crystal	case	method	remark	O 1s XPS binding energy shift vs. the mean over O atoms in the defect-free film [eV]
a-InGaZnO₄ (cooling rate 3 K/ps)	O atom (neighbours Ga at 1.82 Å (which has 4 O), Zn at 1.97 Å (3 O), Zn at 2.02 Å (5 O); 2.73 Å from the defect) at an O vacancy holding one H (charge +1; as H on metal; the missing O was bonded to 1 In, 1 Ga and 1 Zn; nearest metals In at 1.7 Å, Ga at 2.1 Å, Zn at 2.2 Å, Zn at 2.8 Å and Ga at 3.0 Å)	HSE06 ΔSCF on r²SCAN geometries	not checked against measurements; a learned potential made the glass; without the cell's charged background, about 0.2 eV higher per unit of positive charge	-0.23